Calculated properties

| crystal | symmetry | functional | m_e* [m_0] |
|---|---|---|---|
| PbSnHgSe₃ | #11 | PBEsol | 0.22 |